First-principles data

When WC-type molybdenum phosphide is calculated with HSE06, the mean density of states in a window of roughly ±0.2 eV centred on EF is 0.289 states/eV per atom and the average band velocity magnitude at EF is 7.853 10⁵ m/s.
When LiAu4 (Immm) is calculated with rVV10, the mean density of states in a window of roughly ±0.2 eV centred on EF is 0.285 states/eV per atom.